crystal, system, theory, remark, result
gaseous SiFBrI, name: bromofluoroiodosilyl radical, r2SCAN-D4//ωB97X-D3(BJ), -, AIE 7.84 eV
gaseous GeF2Cl2, name: dichlorodifluorogermane, r2SCAN-D4//ωB97X-D3(BJ), not checked against measurements, AIE 11.80 eV; VEA 0.41 eV; adiabatic electron affinity EA_ad 2.01 eV; vertical detachment energy (VDE) of the anion 3.67 eV
gaseous WCl3, name: tungsten trichloride, r2SCAN-D4//ωB97X-D3(BJ), not checked against measurements; a ground state's spin is unsure, AIE 8.07 eV
gaseous RuMeF3, name: trifluoro(methyl)ruthenium, B2GP-PLYP-D3(BJ)//ωB97X-D3(BJ), not checked against measurements; a ground state's spin is unsure; lacks the spin-orbit correction, adiabatic ionisation potential (AIP) for forming the rearranged cation 10.00 eV
gaseous CFCl2Br, name: bromodichlorofluoromethane, CCSD(T)//ωB97X-D3(BJ), not checked against measurements, IE_ad (cation made up of loosely associated fragments) 10.50 eV; adiabatic electron affinity EA_ad 1.19 eV
gaseous InCpCl, name: chloro(cyclopentadienyl)indium, ωB97M-V//ωB97X-D3(BJ), not checked against measurements, adiabatic ionisation potential (AIP) for forming the rearranged cation 6.75 eV
gaseous As(NMe2), name: (dimethylamido)arsenic, CCSD(T)//ωB97X-D3(BJ), not checked against measurements; a ground state's spin is unsure, AIE 6.79 eV; VEA 0.75 eV; adiabatic electron affinity EA_ad 0.86 eV
gaseous AlBr2(py), name: dibromo(pyridine)aluminium, ωB97M-V//ωB97X-D3(BJ), not checked against measurements, AIE 5.35 eV
gaseous AlFBr, name: bromofluoroaluminium, ωB97M-V//ωB97X-D3(BJ), -, AIE 7.95 eV
gaseous CNMe, name: methyl isocyanide, r2SCAN-D4//ωB97X-D3(BJ), -, AIE 11.06 eV
gaseous Ni(allyl)2, name: bis(allyl)nickel, ωB97M-V//ωB97X-D3(BJ), not checked against measurements; the double hybrid and the other functionals disagree, AIE 7.31 eV
gaseous GaF3(CO), name: carbonyltrifluorogallium, CCSD(T)//ωB97X-D3(BJ), not checked against measurements; DFT may falsely share the charge between the ion's pieces, IE_ad (cation made up of loosely associated fragments) 12.57 eV
gaseous GeH(OH2), name: aquahydridogermanium, ωB97M-V//ωB97X-D3(BJ), not checked against measurements, AIE 6.37 eV
gaseous ScF3, name: scandium trifluoride, r2SCAN-D4//ωB97X-D3(BJ), -, AIE 12.58 eV
gaseous SbH(SiH3), name: hydrido(silyl)antimony, ωB97M-V//ωB97X-D3(BJ), not checked against measurements, adiabatic ionisation potential (AIP) for forming the rearranged cation 8.11 eV
gaseous ZrF(OH), name: fluoro(hydroxo)zirconium, CCSD(T)//ωB97X-D3(BJ), not checked against measurements; a ground state's spin is unsure, AIE 6.68 eV; VEA 0.88 eV; adiabatic electron affinity EA_ad 0.96 eV
gaseous RhOI, name: iodooxorhodium, PBE0-D3(BJ)//ωB97X-D3(BJ), not checked against measurements; a ground state's spin is unsure, AIE 9.08 eV
gaseous InBr3(SMe2), name: tribromo(dimethyl sulfide)indium, PBE0-D3(BJ)//ωB97X-D3(BJ), not checked against measurements; DFT may falsely share the charge between the ion's pieces, IE_ad (cation made up of loosely associated fragments) 8.87 eV
gaseous Ga(CH2Ph)Cl, name: (benzyl)chlorogallium, ωB97M-V//ωB97X-D3(BJ), not checked against measurements, AIE 6.78 eV
gaseous CH2CH2CHO, -, ωB97M-V//ωB97X-D3(BJ), not checked against measurements; DFT may falsely share the charge between the ion's pieces, adiabatic ionization energy (the cation is much stretched) 8.08 eV
gaseous MoS, name: molybdenum monosulfide, B2GP-PLYP-D3(BJ)//ωB97X-D3(BJ), not checked against measurements; spin-contaminated, AIE 7.32 eV; vertical detachment energy (VDE) of the anion 1.67 eV
gaseous nBuOH, name: 1-butanol, B2GP-PLYP-D3(BJ)//ωB97X-D3(BJ), not checked against measurements, adiabatic ionisation potential (AIP) for forming the rearranged cation 9.41 eV
gaseous ZrCl3Br, name: bromotrichlorozirconium, B2GP-PLYP-D3(BJ)//ωB97X-D3(BJ), not checked against measurements, AIE 10.80 eV; VEA 1.02 eV; adiabatic electron affinity EA_ad 1.57 eV; vertical detachment energy (VDE) of the anion 2.13 eV
gaseous SiMe2(dmae), name: (2-dimethylaminoethoxo)dimethylsilicon, ωB97M-V//ωB97X-D3(BJ), not checked against measurements, AIE 3.69 eV